Calculated properties

At the HSE level, tetragonal CaFeNiAs₂ in #119 shows a calculated energy gap of 0.00 eV.
According to HSE, rhombohedral Rb₄ZnBi₂ in #166 has a calculated energy gap of 0.96 eV.
According to r²SCAN, tetragonal La₂CoN₂ in #139 has a calculated energy gap of 0.00 eV.
According to r²SCAN+U+rVV10, monoclinic Cu₂AuBr₈ in #12 has a calculated energy gap of 0.19 eV.
At the HSE level, orthorhombic YPdP in #62 shows a calculated energy gap of 0.00 eV.
At the HSE level, orthorhombic KAgUSe₃ in #63 shows a calculated energy gap of 1.86 eV.
According to HSE, SrSe2O5 in P-1 has a calculated energy gap of 4.74 eV.
According to r²SCAN, NaLiMgO2 in P3m1 has a calculated energy gap of 3.71 eV.
At the HSE level, HgSH in P21/c shows a calculated energy gap of 2.45 eV.
According to HSE, Pd8In2Te in P4/mmm has a calculated energy gap of 0.00 eV.
At the HSE level, monoclinic AgSe₄ in #14 shows a calculated energy gap of 0.00 eV.
At the r²SCAN+U level, rhombohedral Na₂CaCoCl₆ in #146 shows a calculated energy gap of 3.54 eV.
At the HSE level, monoclinic Li₄NiMn₃(PO₄)₄ in #6 shows a calculated energy gap of 4.18 eV.
At the r²SCAN level, orthorhombic Ti₄VAl₃ in #51 shows a calculated energy gap of 0.00 eV.
According to r²SCAN, hexagonal Y₆Ni₂₀P₁₃ in #174 has a calculated energy gap of 0.00 eV.
According to r²SCAN+rVV10, monoclinic RbEuPS₄ in #11 has a calculated energy gap of 0.41 eV.
At the HSE level, rhombohedral K₂Hg(SeO₃)₂ in #166 shows a calculated energy gap of 3.66 eV.
According to r²SCAN+rVV10, orthorhombic Ta₄BTe₄ in #55 has a calculated energy gap of 0.00 eV.
According to GW (G₀W₀@r²SCAN), rhombohedral IrF₃ (iridium(III) fluoride) in #167 has a calculated energy gap of 3.41 eV.
According to HSE, monoclinic CaYbI₄ in #10 has a calculated energy gap of 3.01 eV.
According to HSE, trigonal CsAgGa₂Br₈ in #147 has a calculated energy gap of 3.77 eV.
At the r²SCAN+rVV10 level, triclinic TlSeS₂ in #1 shows a calculated energy gap of 0.84 eV.
At the HSE level, monoclinic Pd₃Se₂ in #15 shows a calculated energy gap of 0.00 eV.
At the HSE level, C7H12AgN5S3 in P-1 shows a calculated energy gap of 4.57 eV.
At the HSE level, triclinic Pb₃Fe₂F₁₂ in #2 shows a calculated energy gap of 4.39 eV.
At the r²SCAN level, K2Ag2PbF6 in C2/m shows a calculated energy gap of 3.13 eV.
According to HSE, tetragonal LiFePuO₆ in #102 has a calculated energy gap of 2.46 eV.
According to HSE, caesium silver bismuth chloride double perovskite in #225 has a calculated energy gap of 2.76 eV. When it is measured, the band gap is 2.77 eV (elpasolite (double perovskite), powder, indirect).
According to HSE, BaIn2Te4 in I4/m has a calculated energy gap of 1.56 eV.
At the r²SCAN+rVV10 level, Sb2Se in P2/m shows a calculated energy gap of 0.00 eV.
At the r²SCAN level, cubic La₄Ge₃ in #220 shows a calculated energy gap of 0.00 eV.
At the r²SCAN+rVV10 level, tetragonal RbLi₂TeI in #107 shows a calculated energy gap of 3.15 eV.